DFT results

According to transition-state theory on rev-vdW-DF2//r²SCAN+rVV10, the etch step (*Si)2(*SiH)Si(OCH3) + HF(g) → (*Si)2SiF(OCH3) + *SiH2 (HF breaking the Si-Si dimer bond) on Si(100)(2×1) with two H atoms per dimer (one on each Si) (1.18 nm² surface cell) (remark: r2SCAN+rVV10 missed its lab check on barriers) has a log10 of the elementary-step rate per free surface site in s⁻¹ from the gas at p = 1 Torr and T = 25 °C of -13.2, a log10 of the elementary-step rate per free surface site in s⁻¹ from the gas at p = 1 Torr and T = 250 °C of -6.2, a log10 of the elementary-step rate per free surface site in s⁻¹ from the gas at p = 1 Torr and T = 600 °C of -2.4, a log10 of the rate constant in s⁻¹ for passage from the adsorbed state through the TS at 25 °C of -10.6, a log10 of the rate constant in s⁻¹ for passage from the adsorbed state through the TS at 250 °C of -0.6 and a log10 of the rate constant in s⁻¹ for passage from the adsorbed state through the TS at 600 °C of 4.7.

According to transition-state theory on ωB97M-V//r²SCAN+rVV10 with a CCSD(T) cluster correction, the reaction O-H* + InMe3 → O-InMe2* + CH4 (first ligand exchange) on α-cristobalite SiO2(101) with 4.9 single silanols per nm² (1.63 nm² cell) (remark: r2SCAN+rVV10 missed its lab check on barriers) has a common logarithm of the barrier-crossing frequency per free site, in s⁻¹, from the gas at 1 Torr and 100 °C of 1.4, a common logarithm of the barrier-crossing frequency per free site, in s⁻¹, from the gas at 1 Torr and 200 °C of 1.1, a common logarithm of the barrier-crossing frequency per free site, in s⁻¹, from the gas at 1 Torr and 300 °C of 0.9, a common logarithm of the barrier-crossing frequency per free site, in s⁻¹, from the gas at 1 Torr and 400 °C of 0.7, a common logarithm of the rate constant in s⁻¹ for the adsorbed reactant to cross the barrier at 100 °C of 3.2 and a common logarithm of the rate constant in s⁻¹ for the adsorbed reactant to cross the barrier at 200 °C of 5.0.